Calculated properties

Task: estimate the optB88-vdW//rev-vdW-DF2 result for SiCl* on Rh(211) (1.07 nm² cell) (remark: the surface itself rearranges; at best metastable in rev-vdW-DF2).
Answer: mean formation energy per adsorbate (10.3 per nm², against SiH4(g), HCl(g) and H2(g)) -2.53 eV

Q: What does rev-vdW-DF2 give for I adatom overlayer on Co(0001) (0.85 nm² cell) (remark: not checked against measurements)?
A: The mean formation energy per adsorbate (1.2 per nm², against I2(g)) is -2.14 eV, the mean formation energy per adsorbate (2.4 per nm², against I2(g)) is -2.13 eV, the mean formation energy per adsorbate (3.5 per nm², against I2(g)) is -2.14 eV, the mean formation energy per adsorbate (4.7 per nm², against I2(g)) is -2.15 eV, the mean formation energy per adsorbate (5.9 per nm², against I2(g)) is -1.95 eV and the mean formation energy per adsorbate (7.1 per nm², against I2(g)) is -1.75 eV.

Q: What does r²SCAN+rVV10//rev-vdW-DF2 give for an adlayer of TaCp on Si-terminated TaSi2(10-12) (1.53 nm² cell) (remark: not checked against measurements; the surface itself rearranges; may be too high, as it was run without spin)?
A: The mean formation energy per adsorbate (2.0 per nm², against Ta(s), CH4(g) and H2(g)) is 4.18 eV, the mean formation energy per adsorbate (2.6 per nm², against Ta(s), CH4(g) and H2(g)) is 4.38 eV, the mean formation energy per adsorbate (3.3 per nm², against Ta(s), CH4(g) and H2(g)) is 4.61 eV and the mean formation energy per adsorbate (3.9 per nm², against Ta(s), CH4(g) and H2(g)) is 4.86 eV.

Q: What does rev-vdW-DF2 give for Cl-adsorbed PtSi(011) (Si termination, axis order b < a < c) (1.58 nm² cell) (remark: not checked against measurements)?
A: The mean formation energy per adsorbate (7.6 per nm², against Cl2(g)) is -1.97 eV.

Q: What does RPBE//rev-vdW-DF2 give for an adlayer of atomic Si on Ni/Si-terminated NiSi(111) (1.16 nm² cell) (remark: not checked against measurements)?
A: The mean formation energy per adsorbate (0.9 per nm², against SiH4(g) and H2(g)) is -0.48 eV, the mean formation energy per adsorbate (2.6 per nm², against SiH4(g) and H2(g)) is -0.46 eV and the mean formation energy per adsorbate (13.0 per nm², against SiH4(g) and H2(g)) is 0.02 eV.

Q: What does r²SCAN+rVV10//rev-vdW-DF2 give for SiH* on Mo(321) (1.11 nm² cell)?
A: The mean formation energy per adsorbate (11.7 per nm², against SiH4(g) and H2(g)) is -1.50 eV and the mean formation energy per adsorbate (12.6 per nm², against SiH4(g) and H2(g)) is -1.41 eV.

Task: estimate the RPBE//rev-vdW-DF2 result for CH₃C overlayer on Al₃Sc(111) with both Al and Sc exposed (1.16 nm² cell) (remark: not checked against measurements; the surface itself rearranges; lies above a mixture of thinner and denser layers in rev-vdW-DF2).
Answer: mean formation energy per adsorbate (7.7 per nm², against CH4(g) and H2(g)) 2.90 eV

Q: What does rev-vdW-DF2 give for the Si-terminated ZrSi₂(021) surface with an adsorbed OH layer (lattice constants c < a < b) (0.92 nm² cell) (remark: not checked against measurements; the surface itself rearranges; lies above a mixture of thinner and denser layers in rev-vdW-DF2)?
A: The mean formation energy per adsorbate (10.9 per nm², against H2O(g) and H2(g)) is -1.17 eV.